{"formula": "MgNiSi", "sg": "Pnma", "xc": "r2SCAN meta-GGA", "lattice constant a [Å]": 6.350, "lattice constant b [Å]": 3.956, "lattice constant c [Å]": 6.716}
{"formula": "ScTl2BiS4", "sg": "P2/m", "xc": "r2SCAN meta-GGA", "lattice constant a [Å]": 6.911, "lattice constant b [Å]": 3.947, "lattice constant c [Å]": 7.768}
{"formula": "Ba₃LaAu₄", "sg": "P4/mmm", "case": "substitutional Ag on the Au site (Ag_Au) (8-fold site), 1 in 16", "xc": "r2SCAN meta-GGA", "lattice constant a [Å]": 3.930, "lattice constant c [Å]": 15.81, "mean distance from the doped site to its 8 nearest neighbours [Å]": 3.467, "change in volume per atom [%]": 0.310}
{"formula": "hexagonal vanadium diboride", "case": "substitutional Lu on the vanadium site (Lu_V), 1 in 8", "xc": "DFT (PBEsol)", "lattice constant a [Å]": 3.006, "lattice constant c [Å]": 3.071, "mean distance from the doped site to its 12 nearest neighbours [Å]": 2.368, "change in volume per atom [%]": 4.508}